At the r2SCAN level, ruthenium dioxide (P42/mnm) (rutile structure, uniaxial tensile stress along [100]) (remark: run without spin, though a magnetic state lies lower at the highest stress) shows a length of the most stretched Ru–O bond at 0% tensile strain of 1.934 Å, a length of the most stretched Ru–O bond at 1% tensile strain of 1.936 Å, a length of the most stretched Ru–O bond at 2.5% tensile strain of 1.939 Å, a length of the most stretched Ru–O bond at 5% tensile strain of 1.946 Å, a length of the most stretched Ru–O bond at 7.5% tensile strain of 1.955 Å and a length of the most stretched Ru–O bond at 10% tensile strain of 1.967 Å.